First-principles data

orthorhombic InCoSr₂O₅ (Cmc2₁, orthorhombic), temperature: 600 K / r2SCAN+U / frequency at which the normalised accumulated lattice thermal conductivity for 100 nm crystallites reaches 50% 83 cm⁻¹ / frequency at which the normalised accumulated lattice thermal conductivity for 100 nm crystallites reaches 90% 306 cm⁻¹
monoclinic TmP₅ (P2₁/m, monoclinic), free carriers (electrons) / HSE06 / Seebeck coefficient S at room temperature and doping concentration 1e+18 cm⁻³ -430 uV/K / Seebeck coefficient S at room temperature and doping concentration 1e+19 cm⁻³ -235 uV/K / Seebeck coefficient S at room temperature and doping concentration 1e+20 cm⁻³ -73 uV/K
orthorhombic ZnCaSrSbAs (Cmc2₁, orthorhombic) / r2SCAN+rVV10 / u_rms(Sr) along a at 298 K 0.106 Å / rms displacement of Sr along the b axis at 298 K 0.097 Å / rms vibrational amplitude of strontium in the c direction at 298 K 0.119 Å / u_rms(Ca) along a at 298 K 0.098 Å / rms displacement of Ca along the b axis at 298 K 0.102 Å / rms vibrational amplitude of calcium in the c direction at 298 K 0.088 Å
monoclinic CdCu₂GeTe₂S₂ (C2, monoclinic), free carriers (electrons) / HSE06+SOC / peak relaxation-time-normalized power factor at room temperature 4.0 ×10¹⁰ W/(m K² s) / peak relaxation-time-normalized power factor at 600 K 13 ×10¹⁰ W/(m K² s) / peak relaxation-time-normalized power factor at 900 K 22 ×10¹⁰ W/(m K² s)
Nb3Si2 (P4/mbm) / r2SCAN / TCR at room temperature 0.38 % per K / electrical resistivity at 77 K 5.8 uOhm cm / 8 nm wire resistivity at room temperature along the best of three axes 49 uOhm cm / electronic mean free path λ at room temperature weighted by contribution to the current 3.2 nm / transport relaxation time τtr (Drude model, 300 K) 6.5 fs / Wiedemann–Franz electronic thermal conductivity at room temperature 16 W/mK
rhombohedral PtZnBa₃O₆ (R3̄c, rhombohedral), valence-band holes / HSE06+SOC / peak relaxation-time-normalized power factor at room temperature 13 ×10¹⁰ W/(m K² s) / peak relaxation-time-normalized power factor at 600 K 12 ×10¹⁰ W/(m K² s) / peak relaxation-time-normalized power factor at 900 K 11 ×10¹⁰ W/(m K² s)
chopinite Mg3(PO4)2 (P21/c) / r2SCAN / ν of the strongest IR band 1078 cm⁻¹ / highest infrared intensity among the vibrational modes 1474 km/mol / total infrared absorption intensity 7698 km/mol / highest polar LO phonon frequency 1187 cm⁻¹
cubic ordered Mg₀.₇₅Zn₀.₂₅Se (P4̄3m, cubic) / r2SCAN / Mg rms vibrational amplitude per axis at 0 K 6.0 pm / Mg rms vibrational amplitude per axis at room temperature 11.8 pm / Zn rms vibrational amplitude per axis at 0 K 5.0 pm / Zn rms vibrational amplitude per axis at room temperature 12.1 pm / Se rms vibrational amplitude per axis at 0 K 4.5 pm / Se rms vibrational amplitude per axis at room temperature 10.8 pm
tetragonal SnGa₂MgN₄ (I4̄2m, tetragonal) / r2SCAN / constant-volume specific heat capacity at 298 K 0.422 J/(g K)
rhombohedral InYSe₃ (R3m, rhombohedral) / r2SCAN+rVV10 and r2SCAN / highest thickness-shear piezoelectric coupling K² 5.5 % / maximum e31,f 0.24 C/m² / highest piezoelectric harvester figure of merit 0.55 GPa
V2Cu3Sb4 (P63/mmc) / r2SCAN (remark: without LO-TO splitting) / maximum zone-center phonon frequency (no LO-TO splitting) 307 cm⁻¹
monoclinic Ca₂O₂F₂ (C2/m, monoclinic), temperature: 300 K / r2SCAN / median free path ℓ of the phonons that carry heat 13 nm / median vg (heat carriers) 3.6 km/s / median τph (heat carriers) 3.3 ps
SiSeS (Ima2) / r2SCAN and r2SCAN+rVV10 / highest polar LO phonon frequency 589 cm⁻¹
monoclinic PtGe₂Te₂Se₂ (C2/m, monoclinic), valence-band holes / r2SCAN+SOC (remark: The undoped crystal's own electrons and holes change the coefficient by 10 μV/K or more up to 10¹⁸ per cm³ at 300 K, up to 10¹⁹ at 600 K and up to 10²⁰ at 900 K, and the second set's often at heavier doping and lower temperature too. Those values, of which some even have their sign reversed, hang on the gap, and on giving electrons and holes the same relaxation time. r2SCAN usually makes a gap too narrow. HSE06 gives these bands a gap of 0.40 eV) / peak relaxation-time-normalized power factor at room temperature 12 ×10¹⁰ W/(m K² s) / peak relaxation-time-normalized power factor at 600 K 29 ×10¹⁰ W/(m K² s) / peak relaxation-time-normalized power factor at 900 K 44 ×10¹⁰ W/(m K² s)
orthorhombic Sc₃BO₆ (Cmc2₁, orthorhombic) / r2SCAN / εs 16.2
trigonal Au₃CsSe₂ (P3̄m1, trigonal), free carriers (electrons) / r2SCAN+SOC / maximum power factor per unit relaxation time (PF/τ) for Seebeck magnitudes ≥ 100 μV/K at room temperature 14 ×10¹⁰ W/(m K² s)
hexagonal Pt₅Ca (P6/mmm, hexagonal) / r2SCAN / F_vib including zero-point energy at 50 K 22 meV atom⁻¹ / F_vib including zero-point energy at 100 K 15 meV atom⁻¹ / F_vib including zero-point energy at 200 K -11 meV atom⁻¹ / F_vib including zero-point energy at 298 K -49 meV atom⁻¹ / F_vib including zero-point energy at 600 K -208 meV atom⁻¹ / F_vib including zero-point energy at 1000 K -480 meV atom⁻¹
tetragonal NbRhO₄ (I4₁md, tetragonal) / r2SCAN (remark: signs depend on the cell's orientation) / EO coefficient r51 -8.90 pm/V / EO coefficient r33 -2.88 pm/V / EO coefficient r13 2.49 pm/V
tetragonal BiBa₄AsO (I4mm, tetragonal), free carriers (electrons) / r2SCAN+SOC (remark: The undoped crystal's own electrons and holes change the coefficient by 10 μV/K or more up to 10¹⁸ per cm³ at 600 K and up to 10¹⁹ at 900 K, and the second set's often at heavier doping and lower temperature too. Those values hang on the gap, and on giving electrons and holes the same relaxation time. r2SCAN usually makes a gap too narrow. HSE06 gives these bands a gap of 0.70 eV) / Seebeck coefficient S at T = 900 K and doping concentration 1e+18 cm⁻³ -193 uV/K / Seebeck coefficient S at T = 900 K and doping concentration 1e+19 cm⁻³ -309 uV/K / Seebeck coefficient S at T = 900 K and doping concentration 1e+20 cm⁻³ -159 uV/K / Seebeck coefficient S at T = 900 K and doping concentration 1e+21 cm⁻³ -87 uV/K
orthorhombic Bi₂SeS₂ (Immm, orthorhombic) / r2SCAN+SOC (remark: The undoped crystal's own electrons and holes change the coefficient by 10 μV/K or more up to 10¹⁹ per cm³ at 600 K and up to 10²⁰ at 900 K, and the second set's often at heavier doping and lower temperature too. Those values, of which some even have their sign reversed, hang on the gap, and on giving electrons and holes the same relaxation time. r2SCAN usually makes a gap too narrow. HSE06 gives these bands a gap of 0.41 eV) / intrinsic conductivity normalised by the relaxation time τ at room temperature 0.0050 ×10¹⁸ per Ω m s / intrinsic conductivity normalised by the relaxation time τ at 600 K 0.36 ×10¹⁸ per Ω m s / intrinsic conductivity normalised by the relaxation time τ at 900 K 1.9 ×10¹⁸ per Ω m s
trigonal TiSrTeO₆ (P312, trigonal), temperature: 600 K / r2SCAN / frequency at which the normalised accumulated lattice thermal conductivity for 100 nm crystallites reaches 50% 73 cm⁻¹ / frequency at which the normalised accumulated lattice thermal conductivity for 100 nm crystallites reaches 90% 256 cm⁻¹
orthorhombic AgBa₂Si₃ (Fddd, orthorhombic), free carriers (electrons) / r2SCAN+SOC (remark: The undoped crystal's own electrons and holes change the coefficient by 10 μV/K or more up to 10¹⁹ per cm³ at 300 K, up to 10²⁰ at 600 K and up to 10²⁰ at 900 K, and the second set's often at heavier doping and lower temperature too. Those values hang on the gap, and on giving electrons and holes the same relaxation time. r2SCAN usually makes a gap too narrow. HSE06 gives these bands a gap of 0.17 eV) / peak relaxation-time-normalized power factor at room temperature 10 ×10¹⁰ W/(m K² s) / peak relaxation-time-normalized power factor at 600 K 26 ×10¹⁰ W/(m K² s) / peak relaxation-time-normalized power factor at 900 K 39 ×10¹⁰ W/(m K² s)
anatase TiO₂ (I4₁/amd, tetragonal), valence-band holes / PBEsol on HSE06 bands (remark: The power factor isn't converged with the carriers' mesh of wavevectors) / ħω_max 112 meV
trigonal Ir₂EuP₂ (P3₂21, trigonal) / r2SCAN and PBEsol+U / highest thickness-shear piezoelectric coupling K² 6.2 % / maximum e31,f 1.77 C/m² / highest piezoelectric harvester figure of merit 8.0 GPa